Simulation summary

amorphous indium gallium zinc oxide with an atomic ratio of In:Ga:Zn = 10:1:1, In atom (bonded to 5 O; 2.82 Å from the defect) at an O vacancy (charge 0; the missing O was bonded to 3 In and 1 Ga; nearest metals Ga at 1.5 Å, In at 2.2 Å, In at 2.2 Å, In at 2.8 Å and In at 3.6 Å) | HSE06 on r2SCAN geometries (remark: such values missed their lab check, which had only other elements; a learned potential made the glass; the structure isn't a minimum in HSE06; includes a lasting rearrangement of the glass; the sign means little, as η is near 1) | C_Q(¹¹⁵In) 210 MHz
amorphous indium-zinc oxide (2:1 In:Zn), In atom (bonded to 5 O; 3.14 Å from the defect) at an O vacancy (charge +2; the missing O was bonded to 2 In and 1 Zn; nearest metals In at 2.4 Å, Zn at 2.6 Å, In at 2.8 Å, In at 3.0 Å and In at 3.1 Å) | LAK on r2SCAN geometries (remark: such values missed their lab check, which had only other elements; a learned potential made the glass) | C_Q(¹¹⁵In) 255 MHz
amorphous indium-zinc oxide (5:1 In:Zn), In atom (bonded to 5 O and 1 H; to 5 O without the defect; 2.26 Å from the defect) at interstitial H (charge -1; as H on metal; nearest metals Zn at 1.7 Å, In at 1.9 Å, In at 2.3 Å, In at 3.1 Å and In at 3.4 Å) | LAK on r2SCAN geometries (remark: such values missed their lab check, which had only other elements; a learned potential made the glass; usually not the lowest form at this charge) | C_Q(¹¹⁵In) 190 MHz
amorphous indium gallium zinc oxide with an atomic ratio of In:Ga:Zn = 3:2:1, In atom (bonded to 5 O; 3.20 Å from the defect) at interstitial H (charge -1; as a hydroxyl; nearest metals Ga at 2.3 Å, Ga at 2.6 Å, Zn at 2.6 Å, Ga at 2.7 Å and In at 2.9 Å) | LAK on r2SCAN geometries (remark: such values missed their lab check, which had only other elements; a learned potential made the glass; it may ionize in a larger cell; metals trap two of the electrons, and in HSE06 such forms are almost never as stable as charge +1) | C_Q(¹¹⁵In) 129 MHz
amorphous indium-gallium oxide (2:1 In:Ga), In atom (bonded to 5 O; to 6 O without the defect; 2.64 Å from the defect) at an O vacancy (charge 0; the missing O was bonded to 2 In and 1 Ga; nearest metals Ga at 1.6 Å, In at 1.9 Å, In at 2.6 Å, Ga at 3.1 Å and In at 3.6 Å) | HSE06 on r2SCAN geometries (remark: such values missed their lab check, which had only other elements; a learned potential made the glass) | C_Q(¹¹⁵In) 254 MHz
amorphous indium-zinc oxide (1:2 In:Zn), In atom (bonded to 5 O; 2.79 Å from the defect) at an O vacancy (charge +2; the missing O was bonded to 2 In and 2 Zn; nearest metals Zn at 2.2 Å, Zn at 2.7 Å, In at 2.8 Å, In at 3.0 Å and Zn at 3.1 Å) | r2SCAN meta-GGA (remark: such values missed their lab check, which had only other elements; a learned potential made the glass) | C_Q(¹¹⁵In) -128 MHz | EFG asymmetry parameter η 0.78
amorphous indium-gallium oxide (1:1 In:Ga), In atom (with a share of the trapped electrons; neighbours O at 2.11, 2.18, 2.22 and 2.32 Å; nearest metal In at 2.96 Å; 2.6 Å from the defect) at interstitial H (charge -1; as a hydroxyl; nearest metals Ga at 2.4 Å, In at 2.5 Å, In at 2.6 Å, Ga at 3.1 Å and In at 3.2 Å) | r2SCAN meta-GGA (remark: such values missed their lab check, which had only other elements; a learned potential made the glass; metals trap two of the electrons, and in HSE06 such forms are almost never as stable as charge +1; includes a lasting rearrangement of the glass; the sign means little, as η is near 1) | C_Q(¹¹⁵In) -136 MHz | EFG asymmetry parameter η 0.96
amorphous indium gallium zinc oxide with an atomic ratio of In:Ga:Zn = 2:3:1, In atom (bonded to 5 O; 3.98 Å from the defect) at an O vacancy holding two H (charge +2; as one H on metal and a hydroxyl; the missing O was bonded to 1 In and 2 Ga; nearest metals Ga at 1.8 Å, In at 2.2 Å, Ga at 2.5 Å, Ga at 3.4 Å and Ga at 3.8 Å) | r2SCAN meta-GGA (remark: such values missed their lab check, which had only other elements; a learned potential made the glass) | C_Q(¹¹⁵In) 213 MHz | EFG asymmetry parameter η 0.51